Simulation summary

oxygen vacancy in amorphous InGaZnO4 (cooling rate 270 K/ps), electron chemical potential at the CBM, ½O2 as the reservoir / HISS (remark: a learned potential made the glass; not checked against measurements) / inter-sample standard deviation of the lowest formation energy plus the long-range migration barrier, charge state +2: 0.23 eV